Calculated properties

When the reaction Al(hfac)(CH3)2* → Al(hfac)(CH3)* + CH3* on Cu(111) (hfac: hexafluoroacetylacetonate) is calculated with harmonic transition-state theory on rev-vdW-DF2 (remark: this method missed its lab check on barriers), the log₁₀ of the forward rate constant k<sub>f</sub> (s⁻¹) at 200 °C is 5.0, the log₁₀ of the forward rate constant k<sub>f</sub> (s⁻¹) at 300 °C is 6.0, the log₁₀ of the forward rate constant k<sub>f</sub> (s⁻¹) at 400 °C is 6.6, the log10 k<sub>b</sub> (s⁻¹ per site, unit coverages) at 300 °C is 5.3 and the log10 of the reactive sticking coefficient at 300 °C is -6.8.
We ran harmonic transition-state theory on rev-vdW-DF2 on CH<sub>3</sub>CNCH<sub>2</sub>_ads → CH<sub>2</sub>CNCH<sub>2</sub>_ads + H_ads on aluminum-terminated theta-phase CuAl<sub>2</sub>(001) (remark: this method missed its lab check on barriers) and found that its log₁₀ of the forward rate constant k<sub>f</sub> (s⁻¹) at 200 °C is 2.2, its log₁₀ of the forward rate constant k<sub>f</sub> (s⁻¹) at 300 °C is 4.0 and its log₁₀ of the forward rate constant k<sub>f</sub> (s⁻¹) at 400 °C is 5.3.
When CHNH(a) → HCN(a) + H(a) on the Si-terminated (111) face of CoSi<sub>2</sub> is calculated with harmonic transition-state theory on RPBE//rev-vdW-DF2, the log₁₀ of the forward rate constant k<sub>f</sub> (s⁻¹) at 200 °C is -0.5, the log₁₀ of the forward rate constant k<sub>f</sub> (s⁻¹) at 300 °C is 1.9, the log₁₀ of the forward rate constant k<sub>f</sub> (s⁻¹) at 400 °C is 3.6 and the log10 k<sub>b</sub> (s⁻¹ per site, unit coverages) at 300 °C is 2.3.
We ran harmonic transition-state theory on RPBE//rev-vdW-DF2 on the reaction SiCl2F2* → SiCl2F* + F* on Si-terminated Mo5Si3(110) (remark: the reactant is unbound in this method, so this means little) and found that its log₁₀ of the forward rate constant k<sub>f</sub> (s⁻¹) at 200 °C is -0.6, its log₁₀ of the forward rate constant k<sub>f</sub> (s⁻¹) at 300 °C is 1.6 and its log₁₀ of the forward rate constant k<sub>f</sub> (s⁻¹) at 400 °C is 3.2.
When the reaction Ru(Me-amd)(CO)* → Ru(Me-amd)* + CO* on Ru/Si-terminated CsCl-type RuSi(110) (Me-amd: N,N'-dimethylacetamidinate) is calculated with harmonic transition-state theory on r2SCAN+rVV10//rev-vdW-DF2 (remark: the same calculation in rev-vdW-DF2 missed its lab check on barriers), the log₁₀ of the forward rate constant k<sub>f</sub> (s⁻¹) at 200 °C is 2.1, the log₁₀ of the forward rate constant k<sub>f</sub> (s⁻¹) at 300 °C is 3.9, the log₁₀ of the forward rate constant k<sub>f</sub> (s⁻¹) at 400 °C is 5.2 and the log10 k<sub>b</sub> (s⁻¹ per site, unit coverages) at 300 °C is 8.5.
When the reaction Ta(NH2)F5* → Ta(HF)(NH)F4* on N-terminated ε-TaN(10-11) is calculated with harmonic transition-state theory on rev-vdW-DF2 (remark: this method missed its lab check on barriers; a bond is so stretched that an adsorbate may be little more than its pieces; the barrier may be far too high, as the path may not begin at the reactant's lowest pose; only an estimate, as no saddle converged), the log₁₀ of the forward rate constant k<sub>f</sub> (s⁻¹) at 200 °C is 1.1, the log₁₀ of the forward rate constant k<sub>f</sub> (s⁻¹) at 300 °C is 3.2, the log₁₀ of the forward rate constant k<sub>f</sub> (s⁻¹) at 400 °C is 4.6 and the log₁₀ of the backward rate constant k<sub>b</sub> (s⁻¹) at 300 °C is 6.4.
We ran harmonic transition-state theory on optB88-vdW//rev-vdW-DF2 on SiHOH* → OH* + SiH* on Mo(110) (remark: the same calculation in rev-vdW-DF2 missed its lab check on barriers) and found that its log₁₀ of the forward rate constant k<sub>f</sub> (s⁻¹) at 200 °C is 6.0, its log₁₀ of the forward rate constant k<sub>f</sub> (s⁻¹) at 300 °C is 7.0, its log₁₀ of the forward rate constant k<sub>f</sub> (s⁻¹) at 400 °C is 7.8 and its log10 k<sub>b</sub> (s⁻¹ per site, unit coverages) at 300 °C is 4.8.
We ran harmonic transition-state theory on RPBE//rev-vdW-DF2 on the H-loss step CNH<sub>2</sub>* → CNH* + H* on the ScSi(010) slab (Sc/Si-terminated, bulk cell edges c < a < b) (remark: the program warned about an electronic state) and found that its log₁₀ of the forward rate constant k<sub>f</sub> (s⁻¹) at 200 °C is 6.3, its log₁₀ of the forward rate constant k<sub>f</sub> (s⁻¹) at 300 °C is 7.6 and its log₁₀ of the forward rate constant k<sub>f</sub> (s⁻¹) at 400 °C is 8.5.
We ran harmonic transition-state theory on r2SCAN+rVV10//rev-vdW-DF2 on the reaction Mo(N(CH3)2)2(NH3)* → Mo(N(CH3)2)(NH3)* + N(CH3)2* on Mo/N-terminated β-Mo2N(001) (remark: the same calculation in rev-vdW-DF2 missed its lab check on barriers) and found that its log₁₀ of the forward rate constant k<sub>f</sub> (s⁻¹) at 200 °C is 1.9, its log₁₀ of the forward rate constant k<sub>f</sub> (s⁻¹) at 300 °C is 4.0, its log₁₀ of the forward rate constant k<sub>f</sub> (s⁻¹) at 400 °C is 5.4 and its log10 k<sub>b</sub> (s⁻¹ per site, unit coverages) at 300 °C is 10.9.
When the reaction Ti(CH3CH(CH3)O)3(CH3C(CH3)O)* → Ti(CH3CH(CH3)O)3* + CH3C(CH3)O* on Si-terminated C54-TiSi2(111) is calculated with harmonic transition-state theory on r2SCAN+rVV10//rev-vdW-DF2 (remark: the same calculation in rev-vdW-DF2 missed its lab check on barriers), the log₁₀ of the forward rate constant k<sub>f</sub> (s⁻¹) at 200 °C is 4.7, the log₁₀ of the forward rate constant k<sub>f</sub> (s⁻¹) at 300 °C is 6.2, the log₁₀ of the forward rate constant k<sub>f</sub> (s⁻¹) at 400 °C is 7.3 and the log10 k<sub>b</sub> (s⁻¹ per site, unit coverages) at 300 °C is 2.6.
We ran harmonic transition-state theory on r2SCAN+rVV10//rev-vdW-DF2 on RuHOF<sub>3</sub>* + H* → RuOF<sub>3</sub>* + H<sub>2</sub>* on Ru(0001) (remark: the same calculation in rev-vdW-DF2 missed its lab check on barriers; further bonds break past the saddle) and found that its 200 °C forward rate constant per site at unit coverages, log10(k/s⁻¹) is 4.9, its 300 °C forward rate constant per site at unit coverages, log10(k/s⁻¹) is 6.6, its 400 °C forward rate constant per site at unit coverages, log10(k/s⁻¹) is 7.8 and its log10 k<sub>b</sub> (s⁻¹ per site, unit coverages) at 300 °C is 7.8.
When the loss of one F atom from adsorbed IrF<sub>6</sub> to the Ir(111) surface, leaving IrF<sub>5</sub>* and F*, at a silicon precoverage of 7.8 atoms per nm² (in-plane cell area 1.03 nm²) is calculated with harmonic transition-state theory on r2SCAN+rVV10//rev-vdW-DF2 (remark: the same calculation in rev-vdW-DF2 missed its lab check on clean surfaces' barriers; the surface itself rearranges; an adsorbed state may be short-lived; it may split as it lands; may be too fast, as any rise to the separated fragments isn't counted; further bonds break past the saddle), the log₁₀ of the forward rate constant k<sub>f</sub> (s⁻¹) at 200 °C is 12.5, the log₁₀ of the forward rate constant k<sub>f</sub> (s⁻¹) at 300 °C is 12.5 and the log₁₀ of the forward rate constant k<sub>f</sub> (s⁻¹) at 400 °C is 12.5.